We ran r2SCAN on the O-site F dopant in amorphous InGaZnO (In/Ga/Zn = 3/1/2) (at an O site originally bonded to Zn at 1.94 Å, Ga at 1.95 Å, Zn at 2.06 Å, In at 2.24 Å, Fermi level at the conduction band minimum, against ½F2 and ½O2) (remark: a learned potential made the glass; not checked against measurements; one site in one model; may include the glass's own relaxation; in a larger cell the conduction band may take its electrons; includes a lasting rearrangement of the glass) and found that its E_form, charge state -1 is 2.42 eV.
When the band of the wag of NH2 bonded to two Si (mixed with the twist of NH2 bonded to two Si; one mode per cell) at the reacting site after the step N-H* + MoCl5 → N-MoCl4* + HCl on β-Si₃N₄(0001) (NH₂: 6.0 nm⁻², NH: 6.0 nm⁻²) (A_cell = 1.5 nm²) is calculated with r2SCAN+rVV10 (remark: not checked against measurements; the product may have lower forms), the surface-normal component of the infrared intensity per cell is 16 km/mol.
We ran r2SCAN on r2SCAN+rVV10 geometries on a C atom (bonded to O and Ru) of intact adsorbed tricarbonyl(2,3-dimethylbutadiene)ruthenium on bare TiN(100) (coverage 0.86 per nm²) and found that its Bader effective charge of carbon in the ground state is 0.88 e, its net Bader charge of the core-ionized carbon atom, core-hole charge included is 0.18 e and its number of electrons gained by the adsorbate on core-hole formation from Bader analysis, which overestimates the charge transfer is 0.98.
When Zn on the Sn site (ZnSn) in cassiterite (tin dioxide) (in the q = -2 charge state) is calculated with HSE06, the Zn self-force constant along the softest principal axis is 5.6 eV/Å², the on-site force constant of Zn along the intermediate principal axis is 7.7 eV/Å² and the Zn self-force constant along the stiffest principal axis is 11.9 eV/Å².